Calculated properties

compound & symmetry & system & theory & remark & result \\
\hline
Zr5TiSn2 & I4/mmm & +4.5% shear strain between [001] and [110] & AM05 & - & electronic DOS in a window of about ±0.2 eV centered on the Fermi energy 1.230 states/eV per atom; energy relative to the unstrained structure 9.946 meV per atom; shearing stress (τ) 3.375 GPa \\
tetragonal NiPtLa$_{2}$B$_{2}$N$_{2}$ & P-4m2, #115 & - & SevenNet-0 (machine-learned potential) & - & elastic tensor component C$_{44}$ 37.88 GPa; VRH Poisson's ratio 0.380; longitudinal wave velocity of the polycrystalline aggregate 5.032 km s⁻¹; S-wave velocity of the polycrystalline material 2.216 km s⁻¹; θ$_{D}$^el 310.5 K \\
Y3CuAl5 & P-62m & - & SCAN+rVV10 & - & electronic DOS in a window of about ±0.2 eV centered on the Fermi energy 0.387 states/eV per atom \\
tetragonal CuSr$_{2}$N$_{2}$ & I4/mmm, #139 & - & HSE & doubtful: it includes the strain energy of another functional's geometry & formation energy from the elements -0.28 eV/atom \\
rhombohedral ordered CaS$_{0.5}$Te$_{0.5}$ & R-3m, #166 & - & PBEsol+D3(BJ) & - & computed bandgap 1.12 eV \\
monoclinic Fe$_{4}$MgCaO$_{6}$ & C2/m, #12 & - & r²SCAN & - & largest normal-mode wavenumber at the simulation cell's Brillouin-zone center 515.9 cm^-1; largest local magnetic moment (spin contribution) 3.591 μ_B \\
orthorhombic ordered Mg$_{0.2}$Hg$_{0.8}$S$_{0.2}$Te$_{0.8}$ & Imm2, #44 & - & r²SCAN & - & volume 32.8 Å^3/atom \\
Li2SrI4 & C2/m & - & GGA-PBEsol & - & lowest optical phonon frequency at Γ (imaginary shown as negative) 25.30 cm^-1; direction-averaged optical dielectric constant 3.447; direction-averaged n(0) 1.857 \\
rhombohedral AlB$_{6}$N$_{4}$P$_{3}$ & R3m, #160 & +3% biaxial strain in the (0001) plane, other dimensions held & r²SCAN & - & average nearest-neighbor distance ⟨d$_{NN}$⟩ 1.694 angstrom; shortest B nearest-neighbour distance 1.524 angstrom; longest B bond length in the first coordination shell 1.960 angstrom \\
monoclinic cobalt(III) bromide (CoBr$_{3}$) & C2/m, #12 & on the lattice of IrBr3 & rVV10 & - & lowest optical phonon frequency at Γ (imaginary shown as negative) 69.00 cm^-1 \\
tetragonal CaAgAsS$_{4}$ & I-4, #82 & - & GGA-PBEsol & - & elastic tensor component C$_{44}$ -4.71 GPa \\
tetragonal ordered Sn$_{0.125}$Ge$_{0.875}$ & I-42m, #121 & - & GGA-PBEsol & - & formation energy from the elements 0.02 eV/atom \\
rhombohedral thallium bismuth sulfide (TlBiS$_{2}$) & R3m, #160 & - & GGA-PBEsol & - & formation energy from the elements -0.41 eV/atom \\
MgHgSn2P4 & I-4 & -1.6% uniaxial strain along [001] & HSE & without LO-TO splitting & highest optical phonon frequency at Γ 368 cm^-1 \\
orthorhombic Ti$_{5}$Ge & Cmmm, #65 & - & TPSS & doubtful: it includes the strain energy of another functional's geometry & formation energy from the elements -0.29 eV/atom \\
monoclinic magnesium silicon arsenide (MgSiAs$_{2}$) & Cm, #8 & - & PET-MAD-S 1.6 (machine-learned potential) & without LO-TO splitting & highest optical phonon frequency at Γ 428 cm^-1 \\
monoclinic tungsten diarsenide (WAs$_{2}$) & C2/m, #12 & +0.5% biaxial strain in the (001) plane & CHGNet 0.3.0 (machine-learned potential) & - & volume 17.5 Å^3/atom \\
PdNi2Al & P4/mmm & -0.5% uniaxial strain along [001] & EAM (force field) & - & volume 13.5 Å^3/atom \\
tetragonal ZnRu$_{2}$Sc$_{3}$ & P4/mmm, #123 & - & PET-OMat-S (machine-learned potential) & without LO-TO splitting & highest optical phonon frequency at Γ 276 cm^-1 \\
tetragonal Ag$_{2}$BC$_{2}$ & I4/mmm, #139 & - & HSE & without LO-TO splitting & highest optical phonon frequency at Γ 1473 cm^-1 \\
wurtzite magnesium selenide & - & +1.5% biaxial strain in the (11-20) plane, other dimensions held & BEEF-vdW & - & energy relative to the unstrained structure 3.677 meV per atom; average of the two in-plane principal stresses (tension taken as positive) 1.434 GPa \\
cubic Zn$_{3}$BeSe$_{4}$ & P-43m, #215 & - & WC & doubtful: it includes the strain energy of another functional's geometry & ZnSe–BeSe mixing energy (F-43m endmembers as reference) 15.36 meV per atom \\
Ca2RhPt3 & R-3m & - & HSE & - & electronic DOS in a window of about ±0.2 eV centered on the Fermi energy 0.312 states/eV per atom \\
CsLiHgS2 & I-4m2 & - & GGA-PBEsol & without LO-TO splitting & highest optical phonon frequency at Γ 304 cm^-1 \\